We ran DFT (r2SCAN) on interstitial H near the interface of SiO<sub>2</sub> on Si<sub>0.5</sub>Ge<sub>0.5</sub>(001) strained to Si (amorphous SiO<sub>2</sub> layer, 0.6 Å away from interface 1, bonded to 2 silicon atom(s) when the charge is +1 and 1 when it is -1) (remark: one site in one model; a metastable level in HSE06; its rebonding leaves an atom further out short of a bond; the same calculation in HSE06 missed its lab check) and found that its transition level above valence band of Si0.5Ge0.5 (+1/0) is 0.00 eV.